We ran HSE06 on Cr5Te5S3 in Cm, no. 8 and found that its net magnetization is 1.11 μB per atom.

When a Nd2CuO4(100) slab in I4/mmm, no. 139 (t_film = 5.8 Å) is calculated with PBEsol, the net magnetization is 0.79 μB per atom.

When a (100)-oriented film of MoSi2 (thickness of about 8 Å, with substitution of the outermost Mo by Nb) is calculated with PBE, the net magnetization is 0.00 μB per atom.

We ran PBEsol on an orthorhombic Fe2N(001) slab (t_film = 9.5 Å) and found that its net magnetization is 1.17 μB per atom.

We ran SCAN on TaNb2Cr3N6 in P31m and found that its net magnetization is 0.39 μB per atom.

We ran PBEsol on a Ru3Co(001) slab in C2/m, no. 12 (t_film = 9.1 Å) (remark: doubtful) and found that its net magnetization is 0.29 μB per atom.

When ilmenite-type MnTiO3 is calculated with PBE (remark: not the ground state), the net magnetization is 1.00 μB per atom.

We ran PBE on a Mg2MnB6(001) slab in C2/m, no. 12 (t_film = 6.2 Å) and found that its net magnetization is 0.25 μB per atom.

When a VTaO4(100) slab in Cmmm, no. 65 (t_film = 13.1 Å) is calculated with PBEsol, the net magnetization is 0.30 μB per atom.

We ran LDA (VWN) on Rh3CoNi2 in R32, no. 155 and found that its net magnetization is 0.84 μB per atom.

We ran PW91 on a (001)-oriented film of FeB (approximately 7 Å thick) and found that its net magnetization is 0.72 μB per atom.

We ran PBEsol on a Mn2Sb(100) slab in P4/nmm, no. 129 (t_film = 9.7 Å) (remark: not the ground state) and found that its net magnetization is 1.57 μB per atom.